Computed values

1. F-43m 3C-SiC with N impurities filling 3.7% of the Si sites (N_N = 1.8×10²¹ cm⁻³), ordered neutral dopants, r2SCAN lattice parameters of the pristine host, site symmetry 3m: r2SCAN (remark: not checked against measurements) avg. NN bond length at the N atom 1.813 Å, min. NN distance of N 1.613 Å, max. N NN distance 2.413 Å, magnitude of the N off-centring from the lattice site 0.31 Å, mag. moment/dopant 1 Bohr magnetons, mean radius R1 of the replaced atom's first coordination shell in the dopant-free host 1.887 Å
2. Si3Ge:N (P-4m2, [N] = 7.5×10²⁰ cm⁻³, 2.08% of Si sites), ordered alloy, periodic array of neutral dopants, site beside 4 Si, at the undoped r2SCAN lattice, site symmetry m: r2SCAN (remark: not checked against measurements) avg. NN bond length at the N atom 2.177 Å, min. NN distance of N 1.840 Å, max. N NN distance 3.168 Å, magnitude of the N off-centring from the lattice site 0.61 Å, mag. moment/dopant 1 Bohr magnetons, mean radius R1 of the replaced atom's first coordination shell in the dopant-free host 2.362 Å
3. Se-site-doped 2H-MoSe2 (P63/mmc) with an atomic ratio N/(Se + N) of 1.56% (5.0×10²⁰ cm⁻³), bulk layered crystal, periodic array of neutral dopants, at the undoped r2SCAN+rVV10 lattice, site symmetry 3m: r²SCAN+rVV10 (remark: not checked against measurements) avg. NN bond length at the N atom 2.000 Å, magnitude of the N off-centring from the lattice site 0.77 Å, mag. moment/dopant 0.81 Bohr magnetons, mean radius R1 of the replaced atom's first coordination shell in the dopant-free host 2.530 Å
4. 3C-SiC:N (F-43m, 1.56% of Si sites, [N] = 7.6×10²⁰ cm⁻³), ordered neutral dopants, r2SCAN lattice parameters of the pristine host, site symmetry 3m: r2SCAN (remark: not checked against measurements) avg. NN bond length at the N atom 1.808 Å, min. NN distance of N 1.601 Å, max. N NN distance 2.428 Å, magnitude of the N off-centring from the lattice site 0.33 Å, mag. moment/dopant 1 Bohr magnetons, mean radius R1 of the replaced atom's first coordination shell in the dopant-free host 1.887 Å
5. 2H-WSe2 (P63/mmc) with N on 1.56% of the Se sites (5.0×10²⁰ cm⁻³), bulk layered crystal, periodic array of neutral dopants, at the undoped r2SCAN+rVV10 lattice, site symmetry 3m: r²SCAN+rVV10 (remark: not checked against measurements) avg. NN bond length at the N atom 2.011 Å, magnitude of the N off-centring from the lattice site 0.74 Å, mag. moment/dopant 0.73 Bohr magnetons, mean radius R1 of the replaced atom's first coordination shell in the dopant-free host 2.533 Å
6. Si:N (Fd-3m, [N] = 3.9×10²⁰ cm⁻³, 0.781% of Si sites), ordered neutral dopants, r2SCAN lattice parameters of the pristine host, site symmetry 3m: r2SCAN (remark: not checked against measurements; another form is close in energy, and other methods may prefer it) avg. NN bond length at the N atom 2.172 Å, min. NN distance of N 1.853 Å, max. N NN distance 3.128 Å, magnitude of the N off-centring from the lattice site 0.56 Å, mag. moment/dopant 1 Bohr magnetons, mean radius R1 of the replaced atom's first coordination shell in the dopant-free host 2.357 Å
7. N-substituted Si (Fd-3m, dopant site fraction 3.12%, dopant density 1.5×10²¹ cm⁻³), ordered neutral dopants, r2SCAN lattice parameters of the pristine host, site symmetry 3m: r2SCAN (remark: not checked against measurements; another form is close in energy, and other methods may prefer it) avg. NN bond length at the N atom 2.164 Å, min. NN distance of N 1.859 Å, max. N NN distance 3.081 Å, magnitude of the N off-centring from the lattice site 0.55 Å, mag. moment/dopant 1 Bohr magnetons, mean radius R1 of the replaced atom's first coordination shell in the dopant-free host 2.357 Å
8. 2H-MoSe2 (P63/mmc) with N on 2.08% of the Se sites (6.7×10²⁰ cm⁻³), bulk layered crystal, periodic array of neutral dopants, at the undoped r2SCAN+rVV10 lattice, site symmetry 3m: r²SCAN+rVV10 (remark: not checked against measurements) avg. NN bond length at the N atom 2.000 Å, magnitude of the N off-centring from the lattice site 0.76 Å, mag. moment/dopant 0.64 Bohr magnetons, mean radius R1 of the replaced atom's first coordination shell in the dopant-free host 2.530 Å
9. F-43m 3C-SiC with N impurities filling 6.25% of the Si sites (N_N = 3.0×10²¹ cm⁻³), ordered neutral dopants, r2SCAN lattice parameters of the pristine host, site symmetry 3m: r2SCAN (remark: not checked against measurements) avg. NN bond length at the N atom 1.806 Å, min. NN distance of N 1.606 Å, max. N NN distance 2.408 Å, magnitude of the N off-centring from the lattice site 0.33 Å, mag. moment/dopant 1 Bohr magnetons, mean radius R1 of the replaced atom's first coordination shell in the dopant-free host 1.887 Å